Calculations on a 6-atom Mo cluster on α-cristobalite SiO2(101) with 4.9 single silanols per nm² (lowest heaped or upright form) with r²SCAN+rVV10 (remark: may include a change of the surface itself) yield a shortest Mo-Mo distance within the cluster of 2.19 Å, a shortest distance to a surface O atom of 2.25 Å, a net Bader charge on the cluster of 0.23 e, a net Hirshfeld spin moment on the cluster of 0.0 μB and an adhesion energy against the free cluster frozen in this shape (positive if bound) of 2.65 eV.